When Ta replacing Al in wurtzite AlN (total magnetization (μB): 1 for q = +1, 2 for q = 0) is calculated with HSE (remark: such barriers missed their lab check, and real ones can be far lower), the Eb (Marcus), electron capture, q = +1 is 0.20 eV.
When Mn replacing Si in 3C-SiC (total magnetization (μB): 2 for q = +1, 3 for q = 0) is calculated with r²SCAN (remark: the carrier changes its orbital on the way; such barriers missed their lab check, and real ones can be far lower), the Eb (Marcus), electron capture, q = +1 is 0.06 eV, the classical hole capture barrier at charge 0 from the configuration coordinate diagram is 0.51 eV and the non-radiative hole-capture barrier by Marcus theory, starting from charge state 0 is 0.38 eV.
We ran DD-r2SCAN on Co replacing Ti in anatase (TiO2) (total spin moment of 3 μB in the 0 charge state and 4 μB in the -1 charge state, with a metastable structure in the 0 charge state) (remark: the same atoms are lower as another defect; a lower electronic state was found; the host also self-traps holes; such barriers missed their lab check, and real ones can be far lower) and found that its non-radiative hole-capture barrier by Marcus theory, starting from charge state -1 is 0.00 eV.
When N on O's site next to a vacancy of O in alpha-Al2O3 in R-3c (net spin 0 μB at charge +3 and 1 μB at charge +2, in a metastable form at charge +2) is calculated with DD-r2SCAN (remark: it has rearranged away from the named sites; a lower electronic state was found; other motions may carry the capture; the carrier moves to other atoms on the way, and a lower barrier may exist; one vibration describes it poorly; such barriers missed their lab check, and real ones can be far lower), the Eb (Marcus), electron capture, q = +3 is 0.95 eV.
When the complex formed by Au on a lattice site and the vanadium interstitial in diamond cubic Si (total magnetization (μB): 1 for q = +1, 2 for q = 0) is calculated with DD-r2SCAN (remark: may be a broken-symmetry spin state; such barriers missed their lab check, and real ones can be far lower), the non-radiative hole-capture barrier by Marcus theory, starting from charge state 0 is 0.24 eV.
We ran HISS on Cl replacing O in monoclinic ZrO2 in P21/c (O sublattice position coordinated by 3 Zr atoms, mean separation 2.09 Å, total spin magnetization 0 μB (charge state +3), 1 μB (charge state +2), metastable state of the +2 defect) (remark: it has rearranged away from the named sites; the same atoms are lower as another defect; one charge is never the lowest (negative U); one vibration describes it poorly; the host also self-traps holes; from an extrapolated curve; such barriers missed their lab check, and real ones can be far lower) and found that its non-radiative hole-capture barrier by Marcus theory, starting from charge state +2 is 0.39 eV.
We ran HISS on La replacing Hf in o-HfO2 in Pca21 (total magnetization (μB): 3 for q = +2, 2 for q = +1) (remark: the same atoms are lower as another defect; the spin is unsure; the carrier changes its orbital on the way; such barriers missed their lab check, and real ones can be far lower) and found that its non-radiative hole-capture barrier by Marcus theory, starting from charge state +1 is 0.06 eV.
When the complex formed by S replacing O and a vacancy on the Ga sublattice in β-Ga2O3 in C2/m (Ga site with 4 O neighbours at a mean 1.84 Å and O site with 3 Ga neighbours at a mean 1.91 Å, magnetic moment 1 μ_B at q = -2 and 0 μ_B at q = -3) is calculated with DD-r2SCAN (remark: one charge is never the lowest (negative U); the host also self-traps holes; such barriers missed their lab check, and real ones can be far lower), the non-radiative hole-capture barrier by Marcus theory, starting from charge state -3 is 1.73 eV.
We ran DD-r2SCAN on Sn replacing Y in cubic Y2O3 (on Y bonded to 6 O at 2.28 Å on average, magnetization 0 μB per cell at charge +1 and 1 μB per cell at charge 0) (remark: one charge is never the lowest (negative U); the host also self-traps holes; from an extrapolated curve; such barriers missed their lab check, and real ones can be far lower) and found that its non-radiative hole-capture barrier by Marcus theory, starting from charge state 0 is 2.42 eV.
When the complex formed by a Ga-on-Zn antisite defect and a vacancy on the In sublattice in InGaZnO4 in P2/m (ordered-cation cell, In site, coordination number 6 (O), d_avg = 2.19 Å, M = 2 μB (q = +2), M = 1 μB (q = +1)) is calculated with DD-r2SCAN (remark: the same atoms are lower as another defect; such barriers missed their lab check, and real ones can be far lower), the Eb (Marcus), electron capture, q = +2 is 0.51 eV and the non-radiative hole-capture barrier by Marcus theory, starting from charge state +1 is 0.00 eV.
When Au replacing Hf in HfZrO4 in Pc (total spin moment of 1 μB in the -4 charge state and 0 μB in the -5 charge state, with a metastable structure in the -4 charge state) is calculated with DD-r2SCAN (remark: one charge is never the lowest (negative U); it has rearranged away from the named sites; an unsure charge correction; the host also self-traps holes; such barriers missed their lab check, and real ones can be far lower), the non-radiative hole-capture barrier by Marcus theory, starting from charge state -5 is 1.91 eV.
We ran DD-r2SCAN on Be on Ga's site next to Sc on Ga's site in wurtzite GaN in P63mc (net spin 1 μB at charge 0 and 0 μB at charge -1) (remark: from an extrapolated curve; such barriers missed their lab check, and real ones can be far lower) and found that its Eb (Marcus), electron capture, q = 0 is 0.69 eV, its classical hole capture barrier at charge -1 from the configuration coordinate diagram is 0.03 eV and its non-radiative hole-capture barrier by Marcus theory, starting from charge state -1 is 0.02 eV.
When Pb on Cd's site in zinc-blende CdTe in F-43m (net spin 1 μB at charge +1 and 0 μB at charge 0) is calculated with HISS (remark: such barriers missed their lab check, and real ones can be far lower), the Eb (Marcus), electron capture, q = +1 is 1.11 eV, the classical hole capture barrier at charge 0 from the configuration coordinate diagram is 0.18 eV and the non-radiative hole-capture barrier by Marcus theory, starting from charge state 0 is 0.12 eV.